{"compound": "polar Pca2₁ HfO2 containing Sc on 6.25% of cation sites together with compensating O-site vacancies on 1.56% of O sites", "system": "ε = -3% (biaxial), (111) film, Hf30Sc2O63 SQS supercell, uniform P reversal, oxygen moving across the cation planes via a Pbcm structure", "method": "DFT (PBEsol)", "remark": "the same calculation in r2SCAN+rVV10 missed its lab check; real films switch at far lower fields", "forward-switching intrinsic Ec, from the steepest gradient of the energy–polarization path [MV/cm]": 18.3, "backward intrinsic coercive field (maximum-slope estimate from the switching path) [MV/cm]": 19.3}
{"compound": "wurtzite-phase ZnO in which selenium occupies 8.33% of the anion positions", "system": "Zn48O44Se4 cell relaxed to zero stress, spatially uniform P reversal passing through the layered hexagonal configuration", "method": "DFT (PBEsol)", "remark": "the same calculation in r2SCAN+rVV10 missed its lab check; real films switch at far lower fields", "forward-switching intrinsic Ec, from the steepest gradient of the energy–polarization path [MV/cm]": 24.1, "backward intrinsic coercive field (maximum-slope estimate from the switching path) [MV/cm]": 24.1}